First-principles data

Calculations on VNi4Ge (C2/m, no. 12) with r²SCAN yield a volume of 11.2 A^3/atom.